First-principles data

Compound; System; Theory; Remark; Effective coordination number averaged over Al sites; Mean Al–ligand bond length [Å]; Mean Al Bader charge [e]; Distance between the two closest Al atoms [Å]; Separation of the closest Al–V_O pair [Å]; Mean bond-vector change far from the dopant atoms [Å]
free-standing (-111) slab of monoclinic (P21/c) HfO2 with 6 cation layers; 2×1 cell, bare, doped with 2 Al for Hf and 1 O vacancy per 87 Å² cell, dopants in the second cation layer; r2SCAN+rVV10; not checked against measurements; 5.8; 1.945; 2.52; 3.78; 2.33; 0.01
vacuum-separated ZrO2 (001) slab containing 6 cation planes and constructed from the non-centrosymmetric orthorhombic structure (space group Pca2_1); polarization along c, 1×2 surface cell, positive and negative polar surfaces bearing 2 OH⁻ and 2 H⁺ respectively, Al-doped (2 on Zr sites, with 1 O vacancy, per 53 Å² cell), dopants in the surface cation layer on the positive side; r2SCAN+rVV10; "not checked against measurements; includes a lasting rearrangement of the host"; 4.0; 1.776; 2.48; 3.49; 2.27; 0.03